Calculated properties

Task: estimate the DD-PBE0 result for N on O's site in amorphous InGaZnO4 (at an O site originally bonded to Ga at 1.83 Å, In at 2.11 Å, In at 2.18 Å, In at 2.27 Å) (remark: a learned potential made the glass; not checked against measurements, and a related check on crystals missed; one site in one model).
Answer: (1+/1-) CTL below the CBM 1.33 eV and (1+/1-) CTL above the VBM 2.10 eV